compound; symmetry; case; method; mean outward shift of the defect site's first shell of neighbours [Å]; largest shift of a host atom [Å]
monoclinic Mg2HgZn3S6; No. 8; neutral Zn-site vacancy (site 3 of 3), 36 atoms/cell; HSE06; -0.231; 1.057
VPt14Ni; P4/mmm; neutral Pt vacancy (site 4 of 5), 32-atom cell; r2SCAN; -0.085; 0.100
hexagonal Hf4SnAsN2; No. 187; neutral Hf-on-Sn antisite, 32 atoms/cell; r2SCAN; 0.005; 0.059
monoclinic In5S7; No. 12; neutral In-site vacancy (site 3 of 3), 36 atoms/cell; r2SCAN; 0.118; 0.350
rhombohedral Hf6C5; No. 166; neutral Hf-site vacancy (site 3 of 3), 33 atoms/cell; r2SCAN; 0.188; 0.262
MgFeAlO4; Imma; neutral Al-on-Mg antisite, 28-atom cell; r2SCAN; -0.116; 0.123
hexagonal MoCo6Al; No. 187; neutral Co-site vacancy (site 2 of 2), 24 atoms/cell; PBEsol; -0.019; 0.090
tetragonal Zr2PdSb3; No. 115; neutral Zr-on-Sb antisite (5-fold site), 24 atoms/cell; r2SCAN; 0.160; 0.198
orthorhombic Sc5Ge2Te2; No. 64; neutral Sc-on-Ge antisite, 36 atoms/cell; r2SCAN; 0.056; 0.177
orthorhombic BeCd4Te5; No. 44; neutral Cd-site vacancy (site 2 of 2), 30 atoms/cell; r2SCAN; -0.199; 0.311
rhombohedral Ni2CuAl5; No. 160; neutral Ni-site vacancy (12-fold site), 32 atoms/cell; r2SCAN; -0.027; 0.066
rhombohedral BaCa2As2O8; No. 148; neutral Ca-site vacancy, 26 atoms/cell; r2SCAN; 0.185; 0.276